Simulation summary

Calculations on the aqueous equilibrium [In(H2O)6]³⁺ + CHN4⁻ ⇌ [In(CHN4)(H2O)5]²⁺ + H2O (ligand, in any protonation state: tetrazolate) with DLPNO-CCSD(T)/CBS//B3LYP-D4 plus ωB97M-V/SMD solvation with no outer waters (remark: the same calculation in ωB97M-V/SMD missed its lab check; the method's mean absolute error on like measurements is 9.5 log units) yield a log K for binding at 25 °C of 9.1. Calculations on interstitial fluorine in bixbyite In2O3 (space group #206) (charge state -1, free-carrier scattering neglected, defect concentration 1 × 10²⁰ cm⁻³) with r2SCAN + T-matrix and Boltzmann transport (remark: this method missed its lab check on dopants that give free carriers; the defect's scattering is probably a little low) yield a phonon thermal conductivity at 300 K including only the defect's force-constant perturbation and not its mass of 12.6 W/(m·K). Calculations on the etch step (*N)2GeF2 + H2O(g) → (*N)GeF2(OH) + *NH (H2O breaking the Ge-N back bond; once the site has reacted with 1 HF; Ge in place of the reacting Si atom; the site also has a dative bond to *NH2) on β-Si3N4(0001) with 6.0 NH2 and 6.0 NH per nm² (1.50 nm² cell) with HSE06-D3(BJ)//r2SCAN+rVV10 yield a theoretical band gap of the thin slab before the reaction step, including surface states of 4.49 eV, an E_HOMO − E_vac of the slab before reaction of -5.33 eV, a pre-reaction lowest unoccupied energy level of the slab with respect to vacuum of -0.84 eV, a theoretical band gap of the thin slab at the transition state, including surface states of 4.55 eV and a theoretical E_gap (thin slab, incl. surface states, products adsorbed) of 4.73 eV. With ωB97X-D3(BJ), we obtain for gaseous HfCp(OH)2 (name: (cyclopentadienyl)dihydroxohafnium) a Hf partial atomic charge (Hirshfeld) of 0.53 e, a Hirshfeld (stockholder) charge of coordinated cyclopentadienyl of -0.08 e, a Hirshfeld (stockholder) charge on each hydroxo group of -0.23 e, a Hirshfeld ρs(Hf) of 0.84, a cyclopentadienyl ligand spin population from Hirshfeld analysis of 0.13 and a net Hirshfeld spin on each coordinated OH group of 0.01. Calculations on a 3-atom Ru cluster on α-cristobalite SiO2(101) with 4.9 single silanols per nm² (lowest flat-lying form) with r2SCAN+rVV10 (remark: the flat form isn't level) yield a shortest Ru-Ru distance in the cluster of 2.31 Å, a d_min to surface O of 2.14 Å, a cluster charge by Bader (QTAIM) partitioning of 0.24 e, a cluster net spin magnetic moment from Hirshfeld analysis of 5.9 Bohr magnetons and an adhesion energy relative to the free cluster frozen in its supported geometry (positive = bound) of 1.36 eV. With TASK, we obtain for a Si vacancy near the interface of SiO2 on the polar faces of 4H-SiC (model 4) (3.8 Å deep in 4H-SiC from interface 2, SiO2 on the (000-1) C face, 4-fold C-coordinated site) (remark: one site in one model; the same calculation in HSE06 missed its lab check) a Fermi level above the 4H-SiC VBM at which charge states -1 and -2 have equal formation energy of 1.92 eV, a Fermi level above the 4H-SiC VBM at which charge states -2 and -3 have equal formation energy of 2.45 eV and a Fermi level above the 4H-SiC VBM at which charge states -3 and -4 have equal formation energy of 2.96 eV. With rev-vdW-DF2, we obtain for monolayer MoSe2 with an adsorbed Ru_3 cluster (lowest-lying isomer found, unreacted with the support) (remark: the same calculation in r2SCAN+rVV10 missed its lab check; rests on an intact structure that is metastable against reacting with the surface) a reaction energy for cluster(N) → cluster(N−1) + isolated adatom, all adsorbed of 2.18 eV. Calculations on the aqueous reaction Si(NHSiH3)(NH2)2-NH2 + OH⁻ (Si–N scission, SiN_x cluster model) (plus 3 explicit H2O, etchant conc. 1 M, proceeding associatively) with PBE0-D3(BJ)/SMD//B3LYP-D4 (remark: this method missed its lab check; the change with temperature is unreliable; ωB97M-V's Si-N barriers are far below those from measured etch rates) yield a log10(k_Eyring/s⁻¹) per bond at 80 °C with 1 mol/L etchant of 1.7. Calculations on the reaction SiCl4(g) + H* → SiCl3* + HCl(g) (exchange with a surface group; the two bonds swap partners) at a surface Si atom at a step's edge on H-terminated Si(001)-(2×1) with nonrebonded SB steps (4.73 nm² slab cell) with rev-vdW-DF2//r2SCAN+rVV10 (remark: not checked against measurements) yield a barrier height referenced to the adsorbed state of 2.43 eV, a ΔE‡ measured from the infinitely separated reactants of 2.11 eV, a reverse barrier from the adsorbed products of 1.53 eV and an overall energy barrier including desorption (largest rise from any state to a later one) of 2.43 eV. Calculations on (Zn, Ti)-codoped w-AlN with Zn on 12.5% and Ti on 12.5% of cation sites (0 GPa, Al36Zn6Ti6N48 quasirandom supercell, single configuration) with r2SCAN+rVV10 yield a clamped static relative permittivity perpendicular to the c axis of 9.36 and a static k value along c at fixed strain of 12.00. Calculations on the etch step CH2F2(g) → CH2F (on 1 O and 1 Ti) + F (on 1 Ti) (CH2F2 breaking its C-F bond) on bare anatase TiO2(101) (1.16 nm² cell) with transition-state theory on HSE06-D3(BJ)//r2SCAN+rVV10 (remark: not checked against measurements) yield a log10 of the forward rate per vacant site (s⁻¹) from the gas at a reactant partial pressure of 1 Torr and 25 °C of -15.9, a log10 of the forward rate per vacant site (s⁻¹) from the gas at a reactant partial pressure of 1 Torr and 250 °C of -8.4, a log10 of the forward rate per vacant site (s⁻¹) from the gas at a reactant partial pressure of 1 Torr and 600 °C of -4.2, a common logarithm of the rate coefficient in s⁻¹ for crossing the barrier from the adsorbed state at 25 °C of -13.2, a common logarithm of the rate coefficient in s⁻¹ for crossing the barrier from the adsorbed state at 250 °C of -2.5 and a common logarithm of the rate coefficient in s⁻¹ for crossing the barrier from the adsorbed state at 600 °C of 3.3. With HSE06 on r2SCAN geometries, we obtain for an O atom (bonded to 1 In and 2 Ga; 3.11 Å from the defect) at an O vacancy holding one H (charge +1; as H on metal; the missing O was bonded to 1 In, 1 Ga and 1 Zn; nearest metals Ga at 2.0 Å, In at 2.3 Å, Zn at 2.5 Å, Ga at 2.8 Å and Ga at 3.2 Å) in InGaZnO4 (amorphous) (remark: such values missed their lab check; a learned potential made the glass) a NQCC C_Q for ¹⁷O of 3.69 MHz.